{"formula": "silver chromium oxide (Ag3CrO6)", "sg": "Cmc21, No. 36", "xc": "r2SCAN", "magnetic moment [μ_B/atom]": 0.10}
{"formula": "Pt2SbTe3", "sg": "P-3m1", "xc": "r2SCAN+rVV10", "color coordinate L*": 82, "a* value": -2, "yellowness (b*)": 0.00, "C*": 2}